A Ga atom (bonded to 4 O at 1.85 to 1.92 Å) in amorphous In-Ga-Zn-O (In:Ga:Zn = 2:1:1) (defect-free, quenched sample 8) was studied in r2SCAN meta-GGA (remark: such values missed their lab check; a learned potential made the glass), where its ⁷¹Ga quadrupole coupling constant (C_Q) equals -16.3 MHz and its quadrupolar asymmetry parameter ηQ equals 0.73.
Within r2SCAN+rVV10//rev-vdW-DF2, atomic I adsorbed on Si-terminated tetragonal WSi2(112) precovered with 18.5 W per nm² (1.24 nm² cell) (remark: the same calculation in rev-vdW-DF2 missed its lab check on clean surfaces; the layer is metastable) is found to have an energy of adsorption (negative = exothermic) of -4.62 eV and a coverage-induced change in adsorption energy from the clean surface (positive if weaker) of -1.78 eV.